Calculated properties

KPt2Si (space group P-3m1) / DFT (r2SCAN) / net magnetization: 0.00 μ_B/atom
tetragonal Au5Lu4K (space group P4/mmm, tetragonal) / r2SCAN+rVV10 / net magnetization: 0.00 μ_B/atom
cubic Sn3Ca (space group Pm-3m, cubic) / r2SCAN+rVV10 / net magnetization: 0.00 μ_B/atom
trigonal ThCe2O6 (space group P-3m1, trigonal) / DFT (r2SCAN) / net magnetization: 0.00 μ_B/atom
defect chalcopyrite Al2CdSe4 / DFT (r2SCAN) / net magnetization: 0.00 μ_B/atom
hexagonal Cs2TeF6 (space group P6_3mc, hexagonal) / r2SCAN+rVV10 / net magnetization: 0.00 μ_B/atom
monoclinic CuNaO2 (space group C2/m, monoclinic) / r2SCAN+rVV10 / net magnetization: 0.00 μ_B/atom
cubic NiMgPr4 (space group F-43m, cubic) / DFT (r2SCAN) (remark: 4f moments left out) / net magnetization: 0.00 μ_B/atom
tetragonal RuCaP (space group P4/nmm, tetragonal) / DFT (r2SCAN) / net magnetization: 0.00 μ_B/atom
monoclinic Pb2Pd2Ge (space group Cm, monoclinic) / DFT (r2SCAN) / net magnetization: 0.00 μ_B/atom
Li2SeO3 (space group C2/m) / optB86b-vdW / net magnetization: 0.00 μ_B/atom
tetragonal BaNaSb (space group P4/nmm, tetragonal) / r2SCAN+rVV10 / net magnetization: 0.00 μ_B/atom
tetragonal LuSb2O4Cl (space group P4/mmm, tetragonal) / DFT (r2SCAN) / net magnetization: 0.00 μ_B/atom
orthorhombic PtGd2 (space group Pnma, orthorhombic) / DFT (r2SCAN) / net magnetization: 5.08 μ_B/atom
KIr3Ga2 (space group P6/mmm) / DFT (r2SCAN) / net magnetization: 0.08 μ_B/atom
Tl2SrTa2O7 (space group I4/mmm) / DFT (r2SCAN) / net magnetization: 0.00 μ_B/atom